First-principles data

At the ωB97X-D3(BJ) level, the gas-phase oxidative addition TaHCp2 + SiH4 → TaH2(SiH3)Cp2 shows a Hirshfeld partial charge on Ta in the reaction product of 0.25 e.